Computed values

formula, theory, remark, maximum Ta–F bond distance in the adsorbate [Å]
adsorbed Ta(C2H4)F4 on Al-terminated Al3Ta(110), rev-vdW-DF2, "some starts fell apart, so it may be short-lived", 2.24